DFT results

crystal; theory; remark; E − E(P-4m2) [meV per atom]
M'-type YTaO₄; SCAN; doubtful: it includes the strain energy of another functional's geometry; -250.1